Within r²SCAN, Mg₂B (R3̄m, #166) is found to have a shear modulus of 46.5 GPa, a Young's modulus of 114 GPa, a Poisson ratio of 0.22, a density of 2.08 g/cm³, a hydrostatic bulk modulus of 66.5 GPa and a universal anisotropy index of 1.9.

As measured, Ce2W3O12 (C2/c) has a density of 6.77 g/cm³ (monoclinic). Ce₂W₃O₁₂ (C2/c, #15) was studied in r²SCAN+U, where its shear modulus equals 31.5 GPa, its Young's modulus equals 81.4 GPa, its Poisson ratio equals 0.29, its density equals 6.69 g/cm³, its hydrostatic bulk modulus equals 65.2 GPa and its universal anisotropy index equals 0.56.

Within r²SCAN, ZrMoC₂ (R3̄m, #166) is found to have a shear modulus of 200 GPa, a Young's modulus of 488 GPa, a Poisson ratio of 0.22, a density of 7.62 g/cm³, a hydrostatic bulk modulus of 289 GPa and a universal anisotropy index of 0.14.

YPt₈ (I4/mmm, #139) was studied in r²SCAN, where its shear modulus equals 76.0 GPa, its Young's modulus equals 205 GPa, its Poisson ratio equals 0.35, its density equals 18.9 g/cm³, its hydrostatic bulk modulus equals 227 GPa and its universal anisotropy index equals 0.46.

Nb₄RhPt₃ (P4/mmm, #123) was studied in r²SCAN, where its shear modulus equals 111 GPa, its Young's modulus equals 289 GPa, its Poisson ratio equals 0.30, its density equals 13.7 g/cm³, its hydrostatic bulk modulus equals 245 GPa and its universal anisotropy index equals 1.4.

Within r²SCAN, PdPt₂F₉ (C2, #5) is found to have a shear modulus of 11.5 GPa, a Young's modulus of 29.7 GPa, a Poisson ratio of 0.30, a density of 6.73 g/cm³, a hydrostatic bulk modulus of 18.8 GPa and a universal anisotropy index of 22.

(C₂H₅N₄)(NO₃) (Cc, #9) was studied in r²SCAN+rVV10, where its shear modulus equals 8.0 GPa, its Young's modulus equals 21.0 GPa, its Poisson ratio equals 0.31, its density equals 1.78 g/cm³, its hydrostatic bulk modulus equals 17.2 GPa and its universal anisotropy index equals 2.7.

Within r²SCAN, Y₄AlSi₃ (Pmm2, #25) is found to have a shear modulus of 63.0 GPa, a Young's modulus of 152 GPa, a Poisson ratio of 0.21, a density of 4.29 g/cm³, a hydrostatic bulk modulus of 85.8 GPa and a universal anisotropy index of 0.36.